Calculated properties

hybrid DFT (HSE06) predicts that K2NbO6Ta (Imm2, No. 44) has a mean distance from Ta to its 6 nearest neighbours of 2.007 Å.
r2SCAN+D3(BJ) predicts that Br6CdTa2 (C2/m, No. 12) has a mean distance from Ta to its 6 nearest neighbours of 2.705 Å.